Calculated properties

| formula | space group | case | functional | remark | result | experimental value |
|---|---|---|---|---|---|---|
| LaIr | P63/mmc | - | HSE06 | - | calculated Eg 0.0 eV | - |
| Ca2S4SeZn3 | I-4m2, tetragonal | - | r2SCAN+D4 | without LO-TO splitting | highest phonon wavenumber at q = 0 (without LO–TO splitting) 358 1/cm | - |
| NiSn | P63/mmc | - | HSE06 | without LO-TO splitting | highest phonon wavenumber at q = 0 (without LO–TO splitting) 264 1/cm | - |
| BeTe | P42/mnm | -2% uniaxial strain along [110] | HISS+SOC | - | calculated Eg 2.5 eV | unstrained BeTe (zinc blende, F-43m): band gap = 2.8 eV (300 K, indirect, optical reflection) |